Simulation summary

Q: What does HSE06 + spin-orbit coupling give for the InₓGa₁₋ₓSb (x = 0.5)/In₀.₃₇₅Al₀.₃₁₂₅Ga₀.₃₁₂₅Sb interface on a (001) In₀.₂₅Al₀.₇₅Sb substrate?
A: The barrier height for electrons going from In₀.₅Ga₀.₅Sb to In₀.₃₇₅Al₀.₃₁₂₅Ga₀.₃₁₂₅Sb is 0.297 eV, the barrier height for holes going from In₀.₅Ga₀.₅Sb to In₀.₃₇₅Al₀.₃₁₂₅Ga₀.₃₁₂₅Sb is 0.171 eV, the calculated band gap E_g of In₀.₅Ga₀.₅Sb is 0.271 eV and the calculated band gap E_g of In₀.₃₇₅Al₀.₃₁₂₅Ga₀.₃₁₂₅Sb is 0.738 eV.

Task: estimate the r2SCAN+rVV10 result for PbFCl-type LaSF.
Answer: net magnetization 0.00 μB per atom

Q: What does r2SCAN+rVV10 with HSE06 band edges give for CaTiO₃(010) on top of c-BN(110)?
A: The barrier height for holes going from CaTiO₃ to BN is -1.05 eV and the barrier height for electrons going from BN to CaTiO₃ is -2.92 eV.

Q: What does r2SCAN+rVV10 give for Sr₂Si(100) deposited on Fe₂O₃(101̄1)?
A: The W_sep is 2.13 J m-2, the shortest film–substrate distance is 2.29 Å and the interface dipole is -2.87 eV.